DFT results

At the r2SCAN+U level, PdCu16Sr7O24 (space group Pmm2, #25) shows a largest atom-resolved magnetic moment of 0.61 Bohr magnetons and a magnetic polarization J of 0.00 T. At the HSE06 level, BaSi4O9 (space group Pbcm, #57) shows a theoretical smallest valence-to-conduction band separation at the same k-point of 6.73 eV and a theoretical energy gap including spin-orbit interaction of 6.67 eV. According to r2SCAN, LaNb8O14 (space group Pbam) has a mass density of 6.51 g/cm3, a signed distance to the hull of all other phases (positive above) of 14 meV per atom, an E_coh per atom of 6.92 eV/atom and a density of states at the Fermi energy of 0.16 per eV per atom. According to DD-RSH-CAM with spin-orbit coupling, SnHgLi2Te4 (space group I-4, #82) has a theoretical E_g^dir − E_g (DD-RSH-CAM) of 0.00 eV. According to r2SCAN, PdFe (space group P4/nmm, #129) has a bulk modulus B_0 of 172 GPa. At the r2SCAN level, Ta8RbC4Se8 (space group P3m1, #156) shows a G of 26 GPa and an elastic modulus (E) of 66 GPa. At the r2SCAN level, V5B12 (space group C2/m, #12) shows a mass density of 4.85 g/cm3, a signed distance to the hull of all other phases (positive above) of 29 meV per atom, an E_coh per atom of 6.40 eV/atom and a density of states at the Fermi energy of 0.32 per eV per atom. According to r2SCAN, Ta2O5 (space group C2/m, #12) has an E_f of -3.06 eV/atom. In experiments on Ta2O5 (phase not stated), the formation enthalpy is -2090 kJ/mol (298 K). At the r2SCAN level, SrS2O7 (space group Pa-3) shows a mass density of 2.24 g/cm3, a signed distance to the hull of all other phases (positive above) of 73 meV per atom and an E_coh per atom of 4.62 eV/atom. At the r2SCAN+U level, Pb2Mn3O8 (space group C2/m) shows a mass density of 6.77 g/cm3 and a signed distance to the hull of all other phases (positive above) of 0 meV per atom. According to r2SCAN, a (100)-oriented YSb5O14 surface (space group P21, #4) (on: cation) (remark: with the H2O split) has an energy change upon H2O adsorption on a metal or metalloid ion of -1.04 eV and a cation-site adsorption energy of H2O relative to that of NH3 of 0.23 eV. At the r2SCAN level, Hf3Pt3CuInSn2 (space group Imm2) shows a G of 57 GPa and an elastic modulus (E) of 153 GPa.